Simulation summary

[HSE06 ΔSCF on r2SCAN geometries] a-InGaZnO₄ (low density, 5.53 g/cc), O atom (neighbours Zn at 1.96 Å (which has 4 O), Zn at 2.14 Å (4 O), In at 2.14 Å (6 O), In at 2.21 Å (3 O); 2.95 Å from the defect) at an O vacancy (charge 0; the missing O was bonded to 2 In and 1 Zn; nearest metals In at 1.6 Å, In at 1.9 Å, Zn at 3.4 Å, Zn at 3.4 Å and Zn at 3.5 Å) (remark: not checked against measurements; a learned potential made the glass): ΔEB(O 1s) with respect to the pristine-film O average = -0.16 eV